compound  case  method  remark  initial-state O 1s binding-energy shift (relative to its element's mean in the defect-free film) [eV]  initial-state O 1s binding-energy shift (relative to the same atom without the defect) [eV]
a-InGaZnO₄ obtained at a quenching rate of 270 K ps⁻¹  O atom (bonded to 1 In, 1 Ga and 1 Zn; 3.59 Å from the defect) at an O vacancy holding one H (charge -1; as H on metal; the missing O was bonded to 1 In, 1 Ga and 2 Zn; nearest metals Ga at 1.9 Å, Zn at 2.4 Å, Zn at 2.5 Å, In at 2.9 Å and Ga at 3.4 Å)  r2SCAN  not checked against measurements; a learned potential made the glass; it may ionize in a larger cell; metals trap two of the electrons, and in HSE06 such forms are almost never as stable as charge +1; without the cell's charged background, about 0.2 eV higher per unit of positive charge; with the core hole its sign may differ  -0.14  0.02